Simulation summary

- MgZnSe2 in #115, substitutional Zr on the Zn site, ordered phase of the alloy: DD-RSH-CAM ZPL for capture of a valence-band hole (initial charge state +1) 1.90 eV, E_rel (h⁺ capture at q = +1) 0.41 eV, average phonon energy ⟨ħω⟩ for hole trapping at a defect of charge +1 30 meV, lower bound on the Huang–Rhys factor S for hole capture in charge state +1 13.9, classical barrier ΔEb for non-radiative hole capture in the +1 charge state 1.36 eV, peak photon energy emitted if hole capture by the +1 charge state is radiative 1.49 eV
- zircon-type HfSiO4, pair made of substitutional F on the O site and a Hf vacancy, charge 0, spin 1/2, about C1 symmetry, nucleus: Si with 4 O at 1.60 to 1.69 Å, 1.69 Å from the atom with the most spin: PBEsol on HSE06 geometries (remark: this charge is never the stable one; the isotropic part lacks core polarization) ²⁹Si Fermi contact term 28.3 MHz, axial component b of the ²⁹Si hyperfine tensor (A∥ = a + 2b) -0.68 MHz
- Mn adatom on Al(100): RPBE (remark: the same calculation in r2SCAN+rVV10 missed its lab check on metal adatoms) ΔE_ads from the free atom (negative = exothermic) -2.550 eV
- hydroxylated monoclinic HfO2 (-111) facet with 2.3 terminal OH and 2.3 μ-OH groups per nm², C atom (bonded to O and Co; C-O 1.16 Å, C-Co 1.73 Å) of intact adsorbed Co(CO)3(NO), areal coverage of 0.76 per square nanometer: r²SCAN on r²SCAN+rVV10 geometries (remark: a bond of the surface opens; less sure, as electrons probably drifted into a level that the hole pulls down) Bader charge of C with the core hole (hole charge included) 0.37 e, change in adsorbate Bader electron population from the ground state to the core-hole state (overestimates electron transfer) 0.21
- hydroxylated (001) face of anatase-phase TiO2 bearing 4.7 terminal OH groups per square nanometer, surface Ti atom (bonded to 4 O, and to S of the adsorbate; 1.5 Å below the adsorbate-free surface's top heavy atom) beside the adsorbed product of the step OH* + H2S → SH* + H2O, areal coverage of 0.78 per square nanometer: r²SCAN ΔSCF on r²SCAN+rVV10 geometries (remark: its lab check passed, but had no case like this; the real surface's full reconstruction is left out; its calibration, in a metal, may not carry over; the product may have lower forms; less sure for a transition metal in a compound) Ti 2p3/2 BE (vs. E_vac of the adsorbate-free surface, one-point calibration to experiment) 463.01 eV
- GaN, pair made of substitutional Fe on the Ga site and substitutional O on the N site, charge 0, spin 2, about Cs symmetry, nucleus: Ga with 4 N at 1.92 to 1.96 Å, 3.09 Å from the atom with the most spin, mean of 2 alike: hybrid DFT (HSE06) ⁶⁹Ga quadrupole coupling constant -6.64 MHz, ηQ 0.43, net spin within the atom's Voronoi cell 0.007 electrons, integrated s spin density inside the atomic PAW sphere 0.002 electrons, PAW-sphere p spin population of the atom 0.003 electrons, integrated d spin density inside the atomic PAW sphere 0.003 electrons
- C in #227, C on an interstitial site at the Shockley partial with a 90° angle between Burgers vector and dislocation line, Burgers vector 1/6⟨112⟩, line along ⟨110⟩, glide plane (111), core structure: glide set, with the double-period reconstruction, one defect per 10.1 Å of line: DFT (r2SCAN) V_rel in bulk (charge state 0) 10.9 Å³
- Al(CH3CH(CH2)CH3)Cp adsorbed on Al-terminated D023-ZrAl3(110): rev-vdW-DF2 (remark: some starts fell apart, so it may be short-lived) adsorbate net charge from Bader charge analysis -0.48 e, adsorption-induced work function change at a coverage of one adsorbate per 2.45 nm² -0.22 eV, largest harmonic frequency of the adsorbed species 3138 1/cm
- Ta in #229, Ir interstitial: PBEsol on r²SCAN geometries (remark: not checked against measurements) solution energy of Ir relative to bulk Ir 3.04 eV
- hydroxyl-terminated MgO(111) with 13.1 bridging OH groups per square nanometer, surface O atom (bonded to 2 H and 3 Mg; donating an H bond to F, donating an H bond to O; 0.2 Å above the adsorbate-free surface's top heavy atom) beside intact adsorbed WF6, areal coverage of 1.09 per square nanometer: r²SCAN on r²SCAN+rVV10 geometries (remark: at best metastable, as a reacted form is lower; a bond of the surface opens) ground-state QTAIM charge of O -1.43 e, Bader charge of O with the core hole (hole charge included) -0.90 e
- a-InGaZnO (In:Ga:Zn = 2:3:1), O atom (bonded to 3 In and 1 Zn at 2.09 to 2.24 Å), pristine structure from quench run 7: LAK on r²SCAN geometries (remark: such values missed their lab check; a learned potential made the glass) ¹⁷O quadrupolar coupling constant C_Q -3.70 MHz
- surface reaction Mo(NH)F4(ads) + H(ads) → Mo(NH)F3(ads) + HF(ads) on Mo/N-terminated β-Mo2N(001): r²SCAN+rVV10//rev-vdW-DF2 (remark: this method puts whole depositions too far uphill) ΔEr (each adsorbed species calculated separately) 1.11 eV